When PdNb2S6 (space group C2/m) is calculated with r²SCAN+rVV10, the width of the hyperbolic energy window is 0.26 eV, the chroma √(a*² + b*²) is 0.00, the CIELAB L* is 66, the a* (CIE 1976 L*a*b*) is 0.00, the CIELAB yellow-blue coordinate b* is 0.00 and the minimum principal-axis plasma energy ħω_p,min is 0.24 eV.
We ran r²SCAN+D4 on trigonal Bi2PtTeSe4 (space group P3m1) and found that its density is 8.09 g/cm^3.
We ran PBEsol, quasi-harmonic to first order on rhombohedral Y2PaCH4 (space group R3m) and found that its average linear thermal expansion coefficient at room temperature (PBEsol) is 6.1 ppm/K, its average αL (PBEsol, 300–1000 K) is 9.6 ppm/K and its PBEsol Grüneisen parameter γ at room temperature is 1.07.
We ran r2SCAN meta-GGA on NaMo6Se2S6 (space group R-3) and found that its E_form is -0.82 eV atom⁻¹.
When tetragonal ThFe2B2 (space group I4/mmm) is calculated with r2SCAN meta-GGA, the magnetic moment per atom is 0.00 μB/atom.
When rhombohedral Rh4Ge3Te5 (space group R3) is calculated with r2SCAN meta-GGA, the degree of current spin polarization (negative when minority-spin dominated) is 0.0 %, the minimum plasma frequency over all directions is 0.96 eV, the largest plasma energy ħω_p along any direction is 0.99 eV, the resistivity × mean free path (ρλ) is 131.3 10⁻¹⁶ Ω m², the resistivity times electron mean free path along the axis where the product is smallest is 130.0 10⁻¹⁶ Ω m² and the (ρλ)_max (worst axis) is 131.9 10⁻¹⁶ Ω m².
When rhombohedral Cu2Al3TaS8 (space group R-3m) is calculated with r2SCAN meta-GGA, the density is 4.31 g/cm^3, the formation energy ΔEcp relative to the most competing phases is 26 meV/atom and the E_coh is 4.61 eV atom⁻¹.
We ran r²SCAN+D4 on tetragonal HoOBr (space group P4/nmm) and found that its static εr is 12.2.